Simulation summary

compound; system; theory; remark; vacuum-referenced Si 2p3/2 core-level binding energy calibrated against one experimental peak [eV]; Si 2p3/2 CLS relative to the substrate component [eV]
bare Si(111), with adatoms and rest atoms (2×2); "surface Si atom (bonded to 4 Si; 1.8 Å below the surface's top heavy atom; one of 9 alike)"; HSE06 ΔSCF on r2SCAN+rVV10 geometries; the real surface's full reconstruction is left out; 104.19; 0.09